First-principles data

crystal; symmetry; method; computed E_g^dir [eV]
orthorhombic Cs2Cd7Te8; C222, no. 21; HSE06 hybrid DFT; 1.34